- trigonal Mn3Zn2Ge5 (space group No. 143): r²SCAN density 6.31 g/cm³, energy above competing phases 84 meV/atom, cohesive energy 3.22 eV/atom, states at Fermi level 0.27 per eV per atom
- orthorhombic Zn2Ru2O5 (space group No. 36): r²SCAN density 7.04 g/cm³, energy above competing phases 285 meV/atom, cohesive energy 4.34 eV/atom, states at Fermi level 0.29 per eV per atom
- cubic AuAl (space group No. 198): r²SCAN density 11.24 g/cm³, energy above competing phases 98 meV/atom, cohesive energy 3.82 eV/atom, states at Fermi level 0.15 per eV per atom [lab value: AuAl (monoclinic B31, P21/m): density = 10.7 g/cm³]
- trigonal EuTiCr3As5 (space group No. 156): r²SCAN density 6.49 g/cm³, energy above competing phases 6 meV/atom, cohesive energy 3.90 eV/atom, states at Fermi level 0.33 per eV per atom
- monoclinic CoInTeO5 (space group No. 11): r2SCAN+U+rVV10 density 6.25 g/cm³, energy above competing phases 240 meV/atom
- AlRhS3 (space group R3c): r2SCAN+rVV10 density 4.51 g/cm³, cohesive energy 4.68 eV/atom
- triclinic CoNbF6 (space group No. 2): r2SCAN+U density 4.34 g/cm³, energy above competing phases 62 meV/atom
- monoclinic Mg2Fe2Se5 (space group No. 12): r²SCAN density 4.82 g/cm³, energy above competing phases 118 meV/atom, cohesive energy 3.57 eV/atom